Calculated properties

GFN1-xTB (tight binding) predicts that Sn2GeSi (space group P3m1) has a volume per atom of 28.0 Å³ per atom.
rev-vdW-DF2 gives NbMoSe4 (space group P-6m2) (-1.5% biaxial strain in the (0001) plane) a volume per atom of 20.8 Å³ per atom.